First-principles data

r2SCAN gives TaNb (Cmmm) a bulk modulus B_0 of 188 GPa.
r2SCAN predicts that tetragonal AlB2N3 (P-4m2) (+1% equibiaxial strain in (001)) has a V/N of 7 Å3/atom.